## LiPb2B5O10 in P21/m
r²SCAN results
C11: 180 GPa
C12: 34.0 GPa
C13: 31.1 GPa
C22: 80.3 GPa
C23: 29.3 GPa
C33: 106 GPa

## Fe3Ni3Si2 in Pmmm
r²SCAN results
mean Bader effective charge Q_B of Fe: 0.26 e
mean Bader effective charge Q_B of Ni: -0.31 e
mean Bader effective charge Q_B of Si: 0.07 e